According to HISS, Nb2Mn (I4/mcm) has a density of states within about 0.2 eV of the Fermi level of 0.588 states/eV per atom, a spin polarisation near the Fermi level of 20.56 % and a largest spin moment on one atom of 3.691 μB.

According to PBEsol+SOC, FeIr3 (I4/mmm) has a density of states within about 0.2 eV of the Fermi level of 1.078 states/eV per atom, a largest spin moment on one atom of 2.563 μB and a largest orbital moment on one atom, in size of 0.088 μB.

According to HISS, WPtAg (P4/nmm) has a density of states within about 0.2 eV of the Fermi level of 0.321 states/eV per atom.

According to HISS, CuAuCo (P3m1) (+2% (11-20) biaxial strain) has a density of states within about 0.2 eV of the Fermi level of 0.243 states/eV per atom, a spin polarisation near the Fermi level of -9.15 %, a largest spin moment on one atom of 1.996 μB, an energy relative to the unstrained cell of 4.484 meV/atom and a mean in-plane stress, positive in tension of 3.831 GPa.